Relaxed structures from a DFT study of interstitial Hf at the 30° Shockley partial in Si (Fd-3m)

They can include metastable forms and reference structures, such as a clean host or a free molecule. Learned potentials proposed many of the starting structures, and made any amorphous part.

The defect in the dipole's cell (HfSi576, charge +1, net moment 1 μB), relaxed in r2SCAN:
577
Lattice="20.5541 -18.8822 0.9265 19.5229 18.8822 -0.7957 0 0 15.3992" pbc="T T T"
Si 11.992 9.039 -0.324
Si 27.569 9.823 -0.262
Si 16.499 5.893 -0.153
Si 25.383 6.669 -0.172
Si 25.365 9.018 -0.182
Si 14.232 9.821 -0.208
Si 14.257 12.194 -0.197
Si 16.55 3.536 -0.086
Si 23.226 3.529 -0.07
Si 23.173 5.881 -0.123
Si 18.725 6.668 -0.123
Si 18.71 9.025 -0.137
Si 20.934 9.805 -0.132
Si 20.947 12.161 -0.102
Si 23.165 12.948 -0.129
Si 16.497 12.96 -0.119
Si 23.202 15.304 -0.06
Si 21.018 2.74 -0.046
Si 16.603 15.331 -0.04
Si 18.839 16.111 -0.015
Si 12.38 -0.41 0.14
Si 18.912 -0.398 0.082
Si 14.551 0.391 0.067
Si 21.116 0.386 0.062
Si 25.749 -2.747 0.247
Si 12.424 -2.778 0.267
Si 28.066 -6.672 0.395
Si 10.291 -6.037 0.437
Si 10.287 -3.728 0.438
Si 30.231 -3.479 0.424
Si 30.299 -5.858 0.496
Si 8.051 -6.728 0.558
Si 5.884 -2.772 0.675
Si 32.461 -2.729 0.712
Si 5.956 -0.391 0.851
Si 32.421 -0.364 0.949
Si 3.791 0.411 0.944
Si 39.574 -0.418 1.067
Si 37.379 0.367 1.139
Hf 34.894 -1.343 1.157
Si 4.069 2.766 1.164
Si 6.338 3.534 1.244
Si 6.381 5.9 1.318
Si 33.116 3.584 1.444
Si 33.135 5.93 1.482
Si 8.632 6.657 1.515
Si 28.7 6.714 1.612
Si 28.689 9.052 1.634
Si 10.885 9.864 1.572
Si 9.189 -0.625 1.717
Si 10.952 2.697 1.679
Si 30.899 2.874 1.668
Si 13.136 5.885 1.677
Si 26.505 5.894 1.741
Si 15.356 9.04 1.73
Si 13.175 3.52 1.76
Si 26.546 3.541 1.794
Si 19.843 5.881 1.81
Si 15.366 6.676 1.755
Si 22.06 6.663 1.802
Si 22.041 9.015 1.789
Si 17.589 9.816 1.78
Si 24.256 9.798 1.752
Si 24.259 12.146 1.778
Si 17.614 12.179 1.812
Si 19.846 12.952 1.833
Si 24.477 0.389 1.941
Si 17.678 2.746 1.861
Si 24.348 2.743 1.855
Si 19.896 3.526 1.868
Si 19.9 15.306 1.913
Si 22.123 16.107 1.89
Si 15.595 -0.4 2.041
Si 22.271 -0.402 1.977
Si 28.803 -0.373 1.962
Si 11.248 0.37 2.037
Si 17.8 0.393 2.003
Si 17.954 -16.137 2.106
Si 20.187 -15.337 2.079
Si 20.174 -3.537 2.112
Si 15.725 -2.754 2.128
Si 22.391 -2.754 2.117
Si 20.234 -12.974 2.151
Si 15.82 -12.165 2.207
Si 22.466 -12.185 2.167
Si 15.821 -9.814 2.231
Si 22.481 -9.824 2.196
Si 18.036 -9.03 2.193
Si 24.715 -9.044 2.242
Si 18.013 -6.676 2.18
Si 24.701 -6.681 2.22
Si 13.571 -5.907 2.244
Si 20.23 -5.892 2.169
Si 13.528 -3.554 2.193
Si 26.886 -3.528 2.217
Si 11.389 -9.069 2.35
Si 26.932 -5.892 2.297
Si 9.175 -2.884 2.329
Si 29.108 -2.697 2.31
Si 29.206 -9.839 2.398
Si 11.377 -6.731 2.372
Si 30.835 0.64 2.369
Si 31.459 -6.626 2.454
Si 6.947 -5.957 2.502
Si 6.967 -3.619 2.549
Si 33.71 -5.825 2.62
Si 33.767 -3.426 2.692
Si 7.261 0.367 2.698
Si 36.204 -2.817 2.931
Si 2.722 -0.407 2.863
Si 0.53 0.402 2.918
Si 36.435 -0.433 3.142
Si 34.103 0.326 3.078
Si 7.481 2.708 3.151
Si 34.214 2.71 3.302
Si 32.028 6.709 3.423
Si 9.751 3.437 3.535
Si 9.755 5.83 3.474
Si 29.785 6.026 3.55
Si 11.993 9.041 3.525
Si 29.787 3.719 3.56
Si 11.989 6.657 3.573
Si 14.225 9.841 3.633
Si 27.583 9.809 3.586
Si 14.243 12.222 3.649
Si 14.318 2.739 3.726
Si 27.648 2.769 3.723
Si 16.494 5.888 3.696
Si 23.182 5.881 3.724
Si 18.72 6.667 3.725
Si 25.393 6.673 3.673
Si 18.708 9.026 3.708
Si 25.37 9.022 3.666
Si 20.934 9.805 3.717
Si 20.953 12.161 3.746
Si 23.175 12.949 3.719
Si 21.025 2.741 3.801
Si 16.542 3.529 3.765
Si 23.232 3.527 3.777
Si 16.505 12.927 3.755
Si 23.226 15.307 3.785
Si 18.953 -0.395 3.918
Si 25.511 -0.401 3.921
Si 14.439 0.388 3.948
Si 21.157 0.388 3.898
Si 27.679 0.402 3.861
Si 16.617 15.274 3.939
Si 18.828 16.11 3.865
Si 21.28 -16.114 4
Si 23.522 -15.32 4.022
Si 19.053 -2.75 4.026
Si 12.227 -0.428 4.046
Si 16.88 -15.326 4.05
Si 16.916 -12.965 4.113
Si 23.577 -12.961 4.095
Si 19.136 -12.178 4.085
Si 19.143 -9.82 4.114
Si 21.366 -9.036 4.118
Si 21.345 -6.679 4.103
Si 16.902 -5.893 4.105
Si 23.57 -5.9 4.13
Si 16.847 -3.54 4.052
Si 23.516 -3.544 4.065
Si 12.417 -2.775 4.123
Si 25.734 -2.748 4.106
Si 25.82 -12.186 4.16
Si 12.51 -9.84 4.244
Si 25.843 -9.819 4.18
Si 14.713 -9.032 4.165
Si 14.693 -6.682 4.156
Si 28.089 -6.658 4.246
Si 28.083 -9.037 4.295
Si 10.248 -5.917 4.293
Si 30.328 -5.834 4.344
Si 10.228 -3.556 4.301
Si 30.342 -3.449 4.283
Si 8.049 -6.727 4.409
Si 5.927 -2.792 4.516
Si 32.622 -2.715 4.644
Si 6.139 -0.43 4.637
Si 3.932 0.393 4.747
Si 30.911 0.623 4.793
Si 32.973 -0.398 5.017
Si 39.504 -0.405 4.968
Si 4.087 2.756 5.003
Si 37.322 0.437 5.115
Si 6.35 3.521 5.076
Si 33.138 3.591 5.246
Si 6.387 5.889 5.159
Si 33.143 5.934 5.318
Si 30.927 2.88 5.398
Si 8.632 6.648 5.36
Si 10.873 9.846 5.423
Si 10.924 2.682 5.544
Si 13.127 5.874 5.529
Si 28.693 6.725 5.511
Si 28.688 9.06 5.507
Si 13.159 3.505 5.614
Si 26.536 3.548 5.645
Si 26.497 5.9 5.598
Si 15.358 6.671 5.6
Si 22.062 6.662 5.647
Si 15.352 9.038 5.571
Si 22.04 9.013 5.637
Si 17.594 9.794 5.636
Si 24.256 9.795 5.602
Si 24.256 12.143 5.632
Si 28.959 -0.359 5.721
Si 17.683 2.747 5.707
Si 24.339 2.745 5.713
Si 19.899 3.527 5.714
Si 19.845 5.881 5.655
Si 17.627 12.148 5.671
Si 19.853 12.948 5.68
Si 22.148 16.107 5.735
Si 15.631 -0.4 5.845
Si 17.826 0.394 5.823
Si 24.431 0.391 5.839
Si 19.927 15.305 5.763
Si 20.195 -15.309 5.941
Si 22.237 -0.403 5.858
Si 17.962 -16.083 5.975
Si 20.24 -12.953 6.006
Si 22.47 -12.17 6.021
Si 22.487 -9.812 6.046
Si 18.037 -9.028 6.044
Si 18.011 -6.675 6.033
Si 20.227 -5.892 6.021
Si 13.535 -3.557 6.041
Si 20.169 -3.538 5.965
Si 15.73 -2.754 5.969
Si 22.384 -2.755 5.97
Si 11.091 0.349 5.986
Si 15.825 -12.159 6.051
Si 15.822 -9.809 6.08
Si 24.721 -9.033 6.093
Si 24.712 -6.67 6.068
Si 13.577 -5.91 6.085
Si 26.946 -5.879 6.142
Si 26.911 -3.512 6.06
Si 29.148 -2.69 6.133
Si 29.201 -9.851 6.247
Si 11.389 -9.071 6.173
Si 11.381 -6.734 6.172
Si 31.442 -6.653 6.31
Si 9.149 -2.875 6.307
Si 6.941 -5.961 6.357
Si 6.949 -3.624 6.428
Si 33.688 -5.893 6.508
Si 33.722 -3.528 6.587
Si 35.981 -2.763 6.719
Si 2.793 -0.406 6.66
Si 0.603 0.403 6.728
Si 7.096 0.394 6.652
Si 9.146 -0.622 6.962
Si 36.138 -0.403 6.97
Si 33.939 0.43 7.028
Si 7.451 2.724 7.021
Si 34.158 2.787 7.169
Si 9.746 5.831 7.328
Si 32.031 6.709 7.267
Si 9.735 3.443 7.391
Si 29.841 3.561 7.393
Si 29.826 5.916 7.393
Si 11.984 6.651 7.425
Si 11.991 9.031 7.374
Si 27.568 9.824 7.438
Si 16.498 5.894 7.542
Si 25.381 6.67 7.527
Si 25.364 9.019 7.518
Si 14.232 9.81 7.489
Si 14.259 12.176 7.505
Si 27.824 0.421 7.648
Si 14.331 2.738 7.572
Si 27.654 2.768 7.562
Si 16.549 3.536 7.611
Si 23.223 3.53 7.63
Si 23.172 5.882 7.576
Si 18.727 6.66 7.577
Si 18.713 9.014 7.562
Si 20.935 9.801 7.567
Si 20.95 12.157 7.598
Si 16.503 12.944 7.584
Si 23.168 12.946 7.572
Si 23.211 15.301 7.644
Si 25.618 -0.396 7.737
Si 21.015 2.741 7.654
Si 16.571 15.303 7.676
Si 18.812 16.105 7.689
Si 21.298 -16.112 7.844
Si 12.382 -0.411 7.839
Si 18.909 -0.397 7.782
Si 14.552 0.39 7.766
Si 21.112 0.387 7.763
Si 16.857 -15.304 7.913
Si 23.537 -15.321 7.863
Si 23.584 -12.962 7.939
Si 19.132 -12.171 7.939
Si 16.837 -3.538 7.904
Si 23.525 -3.537 7.91
Si 19.044 -2.75 7.878
Si 25.749 -2.746 7.947
Si 16.908 -12.949 7.969
Si 25.826 -12.192 8.004
Si 19.145 -9.814 7.965
Si 25.844 -9.823 8.028
Si 14.707 -9.034 8.015
Si 21.369 -9.031 7.968
Si 14.682 -6.684 8.008
Si 21.351 -6.674 7.951
Si 16.891 -5.892 7.957
Si 23.577 -5.894 7.977
Si 12.425 -2.779 7.966
Si 12.495 -9.825 8.092
Si 28.082 -9.04 8.144
Si 28.083 -6.66 8.097
Si 10.292 -6.038 8.136
Si 10.289 -3.729 8.136
Si 30.32 -3.445 8.138
Si 30.318 -5.835 8.196
Si 8.052 -6.727 8.257
Si 5.891 -2.774 8.377
Si 32.59 -2.711 8.509
Si 5.961 -0.393 8.551
Si 3.797 0.411 8.643
Si 39.563 -0.41 8.766
Si 37.376 0.403 8.826
Si 4.071 2.765 8.864
Si 6.338 3.531 8.943
Si 32.803 -0.369 8.952
Si 6.378 5.895 9.017
Si 33.109 3.614 9.132
Si 33.131 5.95 9.179
Si 8.627 6.648 9.215
Si 28.697 6.721 9.315
Si 28.688 9.058 9.336
Si 10.873 9.839 9.272
Si 9.191 -0.626 9.417
Si 10.951 2.694 9.379
Si 30.9 2.883 9.354
Si 13.136 5.881 9.376
Si 26.503 5.897 9.441
Si 15.357 9.03 9.429
Si 13.174 3.517 9.46
Si 26.544 3.544 9.493
Si 19.843 5.879 9.513
Si 15.367 6.668 9.454
Si 22.06 6.661 9.503
Si 22.042 9.013 9.489
Si 17.593 9.799 9.48
Si 24.257 9.797 9.453
Si 24.261 12.145 9.478
Si 17.618 12.155 9.504
Si 19.845 12.947 9.529
Si 28.817 -0.375 9.646
Si 24.468 0.392 9.645
Si 17.677 2.747 9.561
Si 24.346 2.745 9.555
Si 19.895 3.525 9.57
Si 19.898 15.304 9.603
Si 22.123 16.105 9.588
Si 15.595 -0.399 9.741
Si 22.265 -0.4 9.679
Si 11.249 0.368 9.736
Si 17.799 0.394 9.704
Si 17.969 -16.11 9.8
Si 20.195 -15.316 9.78
Si 20.172 -3.535 9.81
Si 15.725 -2.754 9.828
Si 22.387 -2.753 9.814
Si 20.242 -12.959 9.851
Si 15.818 -12.15 9.907
Si 22.472 -12.177 9.867
Si 15.82 -9.803 9.931
Si 22.485 -9.818 9.895
Si 18.037 -9.025 9.892
Si 24.718 -9.04 9.941
Si 18.013 -6.672 9.879
Si 24.703 -6.679 9.918
Si 13.572 -5.907 9.944
Si 20.23 -5.889 9.868
Si 13.528 -3.554 9.893
Si 26.89 -3.528 9.912
Si 30.877 0.622 9.946
Si 11.39 -9.07 10.048
Si 26.934 -5.891 9.994
Si 9.179 -2.886 10.03
Si 29.111 -2.703 9.99
Si 29.198 -9.852 10.097
Si 11.378 -6.731 10.071
Si 31.444 -6.661 10.153
Si 6.949 -5.958 10.203
Si 6.973 -3.62 10.25
Si 33.695 -5.909 10.344
Si 33.737 -3.547 10.413
Si 7.263 0.365 10.399
Si 36.006 -2.781 10.521
Si 2.729 -0.409 10.561
Si 0.54 0.401 10.606
Si 36.279 -0.428 10.718
Si 34.123 0.391 10.783
Si 7.481 2.706 10.851
Si 34.197 2.767 11.002
Si 32.025 6.715 11.125
Si 9.751 3.434 11.235
Si 9.753 5.825 11.174
Si 29.786 6.025 11.249
Si 11.99 9.03 11.225
Si 29.789 3.717 11.251
Si 11.988 6.649 11.274
Si 14.229 9.811 11.342
Si 27.584 9.809 11.29
Si 14.317 2.738 11.427
Si 27.65 2.769 11.418
Si 16.494 5.887 11.398
Si 23.182 5.881 11.425
Si 18.721 6.666 11.429
Si 25.393 6.673 11.375
Si 18.709 9.024 11.412
Si 25.371 9.022 11.368
Si 20.934 9.804 11.416
Si 14.25 12.18 11.356
Si 20.954 12.16 11.442
Si 16.5 12.926 11.431
Si 23.175 12.949 11.418
Si 27.692 0.402 11.548
Si 21.025 2.741 11.503
Si 16.542 3.529 11.466
Si 23.233 3.528 11.478
Si 16.574 15.278 11.489
Si 23.228 15.306 11.481
Si 18.803 16.1 11.544
Si 18.952 -0.394 11.62
Si 25.519 -0.398 11.615
Si 14.439 0.388 11.649
Si 21.156 0.389 11.602
Si 21.284 -16.114 11.695
Si 16.879 -15.306 11.74
Si 23.525 -15.32 11.721
Si 19.053 -2.749 11.726
Si 12.227 -0.429 11.747
Si 16.917 -12.951 11.811
Si 23.577 -12.962 11.795
Si 19.138 -12.17 11.784
Si 19.144 -9.814 11.814
Si 21.368 -9.033 11.817
Si 21.345 -6.677 11.801
Si 16.902 -5.892 11.806
Si 23.57 -5.899 11.827
Si 16.847 -3.539 11.753
Si 23.512 -3.543 11.76
Si 12.419 -2.775 11.824
Si 25.728 -2.746 11.795
Si 25.819 -12.188 11.859
Si 12.509 -9.836 11.946
Si 25.84 -9.821 11.88
Si 14.713 -9.03 11.868
Si 14.693 -6.681 11.858
Si 28.083 -6.664 11.944
Si 28.08 -9.042 11.994
Si 10.249 -5.919 11.994
Si 30.32 -5.845 12.038
Si 10.23 -3.557 12.002
Si 30.319 -3.46 11.971
Si 8.05 -6.727 12.111
Si 5.929 -2.792 12.214
Si 32.601 -2.733 12.312
Si 6.14 -0.43 12.337
Si 3.933 0.392 12.445
Si 30.929 0.611 12.396
Si 32.975 -0.417 12.654
Si 39.516 -0.417 12.652
Si 37.339 0.43 12.651
Si 4.088 2.756 12.702
Si 6.351 3.52 12.776
Si 6.386 5.888 12.859
Si 33.127 3.607 12.951
Si 33.139 5.946 13.024
Si 30.929 2.855 13.078
Si 8.632 6.647 13.06
Si 10.873 9.844 13.121
Si 10.924 2.682 13.245
Si 13.127 5.873 13.231
Si 28.697 6.718 13.213
Si 28.689 9.055 13.21
Si 13.159 3.504 13.315
Si 26.54 3.546 13.342
Si 26.5 5.898 13.298
Si 15.36 6.666 13.306
Si 22.062 6.662 13.348
Si 15.355 9.031 13.28
Si 22.04 9.015 13.337
Si 17.591 9.807 13.335
Si 24.256 9.795 13.302
Si 24.255 12.143 13.332
Si 28.991 -0.357 13.397
Si 17.683 2.747 13.408
Si 24.343 2.744 13.413
Si 19.899 3.528 13.416
Si 19.845 5.882 13.358
Si 17.62 12.168 13.359
Si 19.852 12.948 13.376
Si 19.918 15.304 13.443
Si 22.141 16.107 13.424
Si 15.631 -0.4 13.546
Si 17.826 0.394 13.525
Si 24.44 0.39 13.537
Si 20.195 -15.313 13.633
Si 22.244 -0.403 13.557
Si 17.962 -16.091 13.65
Si 20.238 -12.956 13.703
Si 22.468 -12.173 13.72
Si 22.484 -9.814 13.746
Si 18.037 -9.028 13.745
Si 18.012 -6.674 13.734
Si 20.228 -5.892 13.721
Si 13.535 -3.557 13.742
Si 20.17 -3.537 13.664
Si 26.891 -3.518 13.75
Si 15.731 -2.754 13.67
Si 22.385 -2.755 13.669
Si 11.091 0.35 13.687
Si 15.825 -12.16 13.753
Si 15.823 -9.81 13.783
Si 24.718 -9.036 13.792
Si 24.705 -6.674 13.767
Si 13.577 -5.909 13.787
Si 26.938 -5.884 13.838
Si 29.118 -2.694 13.809
Si 29.199 -9.852 13.946
Si 11.39 -9.072 13.877
Si 11.382 -6.735 13.875
Si 31.434 -6.655 14.006
Si 9.148 -2.875 14.007
Si 6.94 -5.96 14.057
Si 6.948 -3.623 14.128
Si 33.687 -5.904 14.201
Si 33.702 -3.528 14.245
Si 36.003 -2.808 14.327
Si 2.788 -0.406 14.356
Si 0.596 0.399 14.419
Si 7.095 0.395 14.353
Si 36.208 -0.396 14.526
Si 9.145 -0.622 14.661
Si 33.846 0.433 14.675
Si 7.452 2.726 14.721
Si 34.149 2.776 14.864
Si 9.747 5.835 15.028
Si 32.031 6.706 14.975
Si 9.735 3.445 15.092
Si 29.849 3.535 15.087
Si 29.831 5.898 15.091
Si 11.985 6.657 15.126
Si 27.851 0.42 15.337
Si 14.331 2.739 15.273
Si 27.656 2.764 15.261
Si 25.636 -0.397 15.433
Si 21.294 -16.117 15.538
Si 16.858 -15.336 15.604
Si 23.534 -15.324 15.562
Si 23.581 -12.966 15.639
Si 19.129 -12.181 15.638
Si 16.839 -3.538 15.605
Si 23.524 -3.537 15.611
Si 19.046 -2.751 15.578
Si 16.907 -12.971 15.666
Si 25.823 -12.196 15.704
Si 19.143 -9.821 15.665
Si 25.839 -9.829 15.728
Si 14.707 -9.037 15.717
Si 21.367 -9.036 15.668
Si 14.682 -6.686 15.71
Si 21.35 -6.677 15.652
Si 16.892 -5.893 15.657
Si 23.576 -5.896 15.678
Si 12.495 -9.828 15.797
Si 28.076 -9.048 15.843
